PbSnTa6 (space group Pm-3), In on the Pb site (InPb), 1 of 4 replaced
functional: DFT (PBEsol)
lattice constant a: 5.281 Å
mean distance from the doped site to its 12 nearest neighbours: 2.932 Å
change in volume per atom: -0.286 %